| Compound | Symmetry | Method | Calculated change of the functional's gap to the α-NaFeO2-type form [eV] | Change of volume to the α-NaFeO2-type form [%] |
|---|---|---|---|---|
| chalcopyrite MgGeSb2 | - | the relaxation of a second structure type (r²SCAN) | -0.68 | -20.5 |
| Ga2GeSb | I-42d, no. 122 | the relaxation of a second structure type (r²SCAN) | 0.00 | -17.7 |